DFT results

orthorhombic Cu2Zn3(010) [Fdd2] (film 9.2 angstroms in thickness) was studied in DFT (r2SCAN), where its mean NN distance equals 2.486 Å, its film thickness t from the outermost nuclear positions equals 8.472 Å and its smallest interatomic separation equals 2.449 Å. trigonal Mg6Pt2Ag(10-11) [P-3m1] (film 10.8 angstroms in thickness) was studied in DFT (r2SCAN), where its mean NN distance equals 2.709 Å, its film thickness t from the outermost nuclear positions equals 10.27 Å and its smallest interatomic separation equals 2.644 Å. orthorhombic CaLa3Pt2(110) [Pmc2_1] (film 4.3 angstroms in thickness) was studied in DFT (PBEsol), where its mean NN distance equals 2.804 Å, its film thickness t from the outermost nuclear positions equals 3.485 Å and its smallest interatomic separation equals 2.759 Å. Within DFT (r2SCAN), orthorhombic SrNi4P2(100) [Cmmm] (film 9.7 angstroms in thickness) is found to have a mean NN distance of 2.285 Å, a film thickness t from the outermost nuclear positions of 7.927 Å and a smallest interatomic separation of 2.085 Å.